DFT results

Crystal  Case  Method  Remark  Result
Be-substituted InGaZnO4 (R3m, 25% of the Zn sublattice, 3.1×10²¹ cm⁻³)  crystal with Ga and Zn in separate layers, periodic array of neutral dopants, at the undoped r2SCAN lattice, no spin-orbit coupling  LAK on r2SCAN geometries  not checked against measurements  electron–dopant scattering potential (rms matrix element × cell volume) for states 1.12 Å⁻¹ apart and 2.69 eV from the band edge 20 eV Å³
Zr-doped InGaZnO4 (R3m, 6.25% of Zn sites, 7.7×10²⁰ cm⁻³)  crystal with Ga and Zn in separate layers, periodic array of neutral dopants, at the undoped r2SCAN lattice, no spin-orbit coupling  r2SCAN  not checked against measurements  electron–dopant scattering potential (rms matrix element × cell volume) for states 0.60 Å⁻¹ apart and 1.09 eV from the band edge 11 eV Å³